At the r2SCAN+rVV10 level, Rb2NaZnCl5 [Cmc21] shows an energy separation ΔE to the next valence band of 0.00 eV.